DFT results

an AsPO5(0 0 1) slab in P2_12_12_1 (terminated by 2 O over As, from the bulk band edges) was studied in hybrid DFT (HSE06), where its electron affinity equals 6.72 eV.
Within DFT (r2SCAN), a (0 0 1)-oriented surface of lanthanum manganese nitride (LaMnN2) in Pmmn (terminated by N over La, from the bulk band edges) is found to have an electron affinity of 2.17 eV.